First-principles data

- gallosilicate sodalite Na<sub>4</sub>Ga<sub>3</sub>Si<sub>3</sub>O<sub>12</sub>Cl: r2SCAN average Bader volume of Na 9.5 Å³, average Bader volume of Ga 9.0 Å³, average Bader volume of Si 2.8 Å³, average Bader volume of O 18.9 Å³, average Bader volume of Cl 45.2 Å³
- BaCa<sub>5</sub>Mg<sub>4</sub> in No. 123: r2SCAN average Bader volume of Ba 46.3 Å³, average Bader volume of Ca 23.9 Å³, average Bader volume of Mg 47.7 Å³
- La6CoSn2S14 in P3: r2SCAN average Bader volume of La 20.8 Å³, average Bader volume of Co 11.7 Å³, average Bader volume of Sn 16.8 Å³, average Bader volume of S 27.8 Å³
- Rb<sub>2</sub>IrBr<sub>2</sub>F<sub>4</sub> in No. 139: r2SCAN average Bader volume of Rb 28.1 Å³, average Bader volume of Ir 13.2 Å³, average Bader volume of Br 34.5 Å³, average Bader volume of F 16.4 Å³
- VPt<sub>12</sub>Sn<sub>3</sub> in No. 123: r2SCAN average Bader volume of V 9.2 Å³, average Bader volume of Pt 17.1 Å³, average Bader volume of Sn 13.5 Å³
- NaCa<sub>3</sub>OsO<sub>6</sub> in No. 167: r2SCAN average Bader volume of Na 7.5 Å³, average Bader volume of Ca 11.8 Å³, average Bader volume of Os 10.4 Å³, average Bader volume of O 14.1 Å³
- Li<sub>2</sub>CaGeSe<sub>4</sub> in No. 121: r2SCAN average Bader volume of Li 3.9 Å³, average Bader volume of Ca 15.3 Å³, average Bader volume of Ge 14.4 Å³, average Bader volume of Se 36.7 Å³
- Mg2NiIrAs2 in Ibam: r2SCAN average Bader volume of Mg 6.0 Å³, average Bader volume of Ni 12.9 Å³, average Bader volume of Ir 21.2 Å³, average Bader volume of As 25.8 Å³
- HfZrCSb in P-6m2: r2SCAN average Bader volume of Hf 13.4 Å³, average Bader volume of Zr 13.9 Å³, average Bader volume of C 15.2 Å³, average Bader volume of Sb 28.3 Å³
- La2Al3 in Cmce: r2SCAN average Bader volume of La 26.1 Å³, average Bader volume of Al 25.4 Å³
- C<sub>15</sub>H<sub>15</sub>IN<sub>2</sub>O<sub>4</sub> in No. 9: r2SCAN+rVV10 average Bader volume of C 10.1 Å³, average Bader volume of H 5.3 Å³, average Bader volume of O 17.2 Å³, average Bader volume of N 13.3 Å³, average Bader volume of I 46.2 Å³
- Nb6IrSn in Pm-3: r2SCAN average Bader volume of Nb 16.1 Å³, average Bader volume of Ir 24.0 Å³, average Bader volume of Sn 21.9 Å³
- Sc<sub>2</sub>HfZr<sub>4</sub>Ti in No. 123: r2SCAN average Bader volume of Sc 13.5 Å³, average Bader volume of Hf 29.2 Å³, average Bader volume of Zr 25.7 Å³, average Bader volume of Ti 22.6 Å³
- Tl2MnBr2Cl2 in C2/m: r2SCAN+U+rVV10 average Bader volume of Tl 31.5 Å³, average Bader volume of Mn 12.0 Å³, average Bader volume of Br 33.7 Å³, average Bader volume of Cl 30.5 Å³
- Cr<sub>2</sub>CoC in No. 62: r2SCAN average Bader volume of Cr 9.8 Å³, average Bader volume of Co 11.2 Å³, average Bader volume of C 9.2 Å³
- Y<sub>2</sub>O<sub>2</sub>(CO<sub>3</sub>) (yttrium oxycarbonate) in No. 40: r2SCAN average Bader volume of Y 12.4 Å³, average Bader volume of C 3.3 Å³, average Bader volume of O 13.8 Å³